Computed values

SrMg₂As₂(10-11) grown on Ag₂BaSnS₄(010)
functional: r²SCAN+rVV10 with HSE06 band edges
valence offset (film less substrate): 0.98 eV
conduction offset (film less substrate): 1.52 eV